compound; system; functional; remark; result
bare rutile SnO2(110); ordered monolayer of the sulfonic acid C8H18O3S (R-SO3H → RSO3* + H*, R = octyl, H* on a surface anion), 2.33 molecules per nm², 1 per cell; BEEF-vdW on rev-vdW-DF2 geometries; "this kind of calculation missed its lab check; sensitive to the slab's thickness; such changes were mostly too negative"; change in work function on coating (the step in the vacuum level, with no band bending) -1.17 eV
O vacancy in the near-interface region of amorphous Al2O3 on a single WSe2 layer; 3-coordinate site (bonded to Al) in a-Al2O3, 2.5 Å away from interface 2, electron chemical potential at the single-layer WSe2 VBM, O2 molecules as reservoir; HSE06+D3(BJ); "one site in one model; not converged with the cell's size; a lower structure may be missing; not checked against measurements"; formation energy (charge +2) 5.28 eV